Simulation summary

crystal	symmetry	case	functional	remark	result
amorphous oxide of Ga and Zn in the atomic ratio 1:5	-	Zn atom (bonded to 5 O at 2.01 to 2.18 Å), defect-free, quenched sample 4	HSE06 on r2SCAN geometries	such values missed their lab check; a learned potential made the glass	⁶⁷Zn quadrupolar coupling constant C_Q 14.8 MHz
Al7BN8	Cm	tungsten-for-boron substitution, an ordered alloy	DD-RSH-CAM	-	ZPL position for electron capture by a center of charge +2 3.53 eV; structural relaxation energy after a defect of charge +2 captures an electron 0.85 eV; average phonon energy for electron capture in charge state +2 97 meV; Huang–Rhys factor (lower bound) for electron capture in the +2 charge state 8.8; classical electron capture barrier for charge state +2 2.11 eV; PL band maximum ħω_max for radiative capture of a CBM electron in charge state +2 2.68 eV
reaction Hf(HN(CH3)2)(NH2)(Cp)* → Hf(NH2)(Cp)* + HN(CH3)2* on Hf/N-terminated HfN(100)	-	-	optB88-vdW//rev-vdW-DF2	the same calculation in rev-vdW-DF2 missed its lab check	ETS − EIS, with the adsorbed reactant as initial state 0.08 eV
zinc-blende GaAs	F-43m	nickel interstitial defect, in the lowest form on its migration path	r2SCAN meta-GGA	this method missed its lab check	lowest eigenvalue of the elastic dipole tensor in charge state 0 (positive for lattice expansion) 2.3 eV; middle principal value of the elastic dipole tensor Pij at q = 0 (positive = expands the crystal) 2.3 eV; elastic dipole tensor, max. principal value (q = 0, > 0 for expansion) 5.3 eV
Nb_Hf-doped HfS2 (P-3m1) at 4.17% site fraction, 6.2×10²⁰ Nb/cm³	-	bulk layered crystal, periodic array of neutral dopants, at the undoped r2SCAN+rVV10 lattice, site symmetry 2/m, no spin-orbit coupling	TASK on r2SCAN+rVV10 geometries	not checked against measurements; another form is close in energy, and other methods may prefer it; one dopant per cell can't show mixed charge states	host-band free-carrier count per dopant 0.00
Si0.5Ge0.5(100) surface with OH on the dimer Si and H on the dimer Ge, in a zigzag pattern along each row	-	band of the rock of CH3 bonded to N (the 2nd highest in wavenumber of 3 such; 3 modes per cell) at the reacting site after the step O-H* + Hf(NMe2)4 → O-Hf(NMe2)3* + HNMe2, 1.2 nm² cell	r2SCAN+rVV10	not checked against measurements; one random arrangement of the alloy; the product may have lower forms	IR intensity per cell from the dynamic dipole normal to the surface 3.5 km/mol
a-InGaZnO4 (cooling rate 3 K/ps)	-	In atom (bonded to 5 O; 3.80 Å from the defect) at interstitial H (charge -1; as H on metal; nearest metals In at 1.8 Å, Zn at 2.5 Å, Ga at 2.9 Å, In at 3.1 Å and Ga at 3.1 Å)	r2SCAN meta-GGA	not checked against measurements; a learned potential made the glass; usually not the lowest form at this charge; includes a lasting rearrangement of the glass; without the cell's charged background, about 0.2 eV higher per unit of positive charge; with the core hole its sign may differ	In 1s XPS binding energy shift (initial-state approximation) referenced to the mean of all In sites in the defect-free film 0.43 eV; In 1s BE shift (initial state only, same atom, defective minus pristine) -0.27 eV
polar orthorhombic (Pca21) ZrO2 with Be on 3.12% of the cation sites and compensating vacancies on 1.56% of the O sites	-	(111) film at +2% biaxial strain, one quasi-random Zr31BeO63 cell, lowest unconstrained path found for polarization reversal in 32 formula units	HSE06 on r2SCAN+rVV10 geometries	-	computed bandgap energy (at the transition state) 5.36 eV
amorphous phase of In-Ga-Zn-O with 1:3:2 cation stoichiometry	-	In atom (bonded to 6 O; 3.61 Å from the defect) at interstitial H (charge -1; as a hydroxyl; nearest metals Zn at 2.3 Å, Zn at 2.4 Å, Ga at 2.6 Å, In at 2.6 Å and In at 3.0 Å)	LAK on r2SCAN geometries	such values missed their lab check, which had only other elements; a learned potential made the glass; metals trap two of the electrons, and in HSE06 such forms are almost never as stable as charge +1	indium-115 quadrupolar coupling C_Q 112 MHz
bare β-Si3N4(10-10)	-	surface N atom (bonded to 2 Si, and to In of the adsorbate; level with the adsorbate-free surface's top heavy atom; one of 2 alike) beside reacted InMe3 (split into CH3In (on N) and 2 × CH3 (on Si)), coverage 0.76 per nm²	r2SCAN ΔSCF on r2SCAN+rVV10 geometries	its lab check passed, but had no case like this; other products may be lower	N 1s binding energy (referenced to the vacuum level of the adsorbate-free surface, calibrated to one measured line) 402.42 eV; N 1s CLS relative to the substrate component -1.09 eV; ΔBE_initial(N 1s) vs. substrate peak -0.87 eV; core-hole screening contribution to the N 1s BE shift relative to the substrate signal -0.22 eV
NH3(a) + I(a) → NH2(a) + HI(a) step on the Si termination of HfSi(210) (axis lengths b < c < a)	-	-	RPBE//rev-vdW-DF2	a lower minimum lies just before the saddle	activation barrier with respect to the separately adsorbed reactants 1.79 eV
the aqueous cleavage of the Si-O bond of SiF-O at a corner of the prism Si6O9, on the edge between its two triangles, whose other corners bear H (a cluster model of SiO2) by water	-	3 further explicit waters, in pure water, associative path	PBE0-D3(BJ)/SMD//B3LYP-D4	this method missed its lab check	Gibbs energy ΔG at 25 °C of the third intermediate (an adduct) referenced to infinitely separated reactants 60.0 kJ/mol; G(TS4) − G(separated reactants) for Si-O cleavage at 25 °C 62.5 kJ/mol; ΔG(separated reactants → product complex) at 25 °C 5.9 kJ/mol
amorphous ZrSiO4	-	one triplet O2 molecule, at one cell's bottleneck, in a ring of 5 Zr, 4 Si and 9 O atoms, centred 2.01 Å from the nearest atom of the undisturbed glass, closest contact O to O 2.44 Å	rev-vdW-DF2 on r2SCAN+rVV10 geometries	not checked against measurements; a learned potential made the glass; bonds of the glass change; the search can miss sites where the gas takes an electron or reacts	activation energy for permeation, from the gas phase to the top of the easiest path through the glass 1.19 eV; diffusion activation energy ED (maximum along the most favourable pathway through the glass, measured from the most stable site) 0.93 eV
surface reaction SiCl4* → SiCl3* + Cl* over PtSi(011), Si-terminated, axes b < a < c, with a preadsorbed Pt density of 10.1 per nm²	-	1.58 nm² cell	r2SCAN+rVV10//rev-vdW-DF2	the same calculation in rev-vdW-DF2 missed its lab check on clean surfaces' barriers; it binds differently on the clean surface	ETS(covered) − ETS(clean), both relative to the gas phase -0.70 eV
interstitial H near the interface of SiO2 on the polar faces of GaN	-	1.8 Å into the amorphous SiO2 from interface 1, the Ga face, (0001), of GaN against SiO2, bonded to 1 O at charge +1, bonded to 1 Si at charge -1	HISS	one site in one model; includes a wider rearrangement of the stack; its depth differs with its charge; the same calculation in HSE06 missed its lab check	defect transition level (+1/-1) above EV of GaN 3.00 eV
clean TiN(100) surface	-	ordered monolayer of the phosphonic acid C6H6F9O3P (R-PO(OH)2 → RPO3H* + ½ H2, R = 1H,1H,2H,2H-perfluorohexyl), 3.2 molecules per nm², 2 per cell	rev-vdW-DF2	this kind of calculation missed its lab check	d_SAM (top uncoated-surface atom to top adsorbate atom, excl. H) 10.0 Å